Calculations on PbCdSnTe3 in P3m1 with DFT-r2SCAN yield a volume of 31.7 A^3/atom.